Compound	Space group	Method	Result
Co4Zn3	I4/mmm	r²SCAN	bulk modulus B 150 GPa
monoclinic Ti₃Pd₄In₂	C2/m	r²SCAN	elastic stiffness constant C46 -27.5 GPa
monoclinic Mn₂PtS₆	C2/m	r2SCAN+rVV10	d ln M/d ln V 0.28; K 30.8 GPa
tetragonal Tl₂MnGaSe₄	I4̄	r2SCAN+rVV10	me* (∥ ab) 1.9 m_e; electron effective mass along c 7.1 m_e
monoclinic KMnF₄·H₂O	C2/c	r2SCAN+U	average K Bader charge 0.91 e; average Mn Bader charge 2.02 e; average O Bader charge -1.24 e; average H Bader charge 0.65 e; average F Bader charge -0.75 e
monoclinic K₂SrCeSe₄	P2/m	r2SCAN+rVV10	calculated lowest direct bandgap 0.92 eV
orthorhombic Ni₂(O₃)(SO₄)	Pmn2₁	r2SCAN+U	VB1–VB2 splitting in the spin channel of the VBM 0.00 eV
monoclinic LaAgBr₄	C2/m	r2SCAN+rVV10 shifted to the HSE06 gap	refractive index along the a axis at 589 nm 1.97; RI at 589 nm (along b) 2.04; RI (λ = 589 nm, ⊥ ab plane) 2.05
tetragonal K₂NaScF₆	I4/m	HSE	calculated VBM–CBM gap 9.3 eV
tetragonal YSc₂SnB	P4/mmm	r²SCAN	calculated VBM–CBM gap 0.0 eV
trigonal AgCoInF₆	P3̄1c	r2SCAN+U	E_hull 43 meV per atom; mass density 4.97 g cm⁻³
rhombohedral UN	R3̄m	r²SCAN	mean interband ε″ (800–2500 nm) 23